optB88-vdW gives Al3AsIn3N4Sb (space group Cm) (remark: doubtful: it includes the strain energy of another functional's geometry) an energy of mixing from In3Al3As5Sb and In3Al3N5Sb in the Cm structure of 87.57 meV/atom.